Computed values

Formula	Space group	Case	Functional	Lowest optical phonon at the zone centre (negative if imaginary) [cm⁻¹]
orthorhombic RuTeSe	Pmn2₁, #31	-	GGA-PBEsol	109.8
monoclinic IrSbP	P2₁/c, #14	ε_biax = -1.5% in the (001) plane	r²SCAN	102.7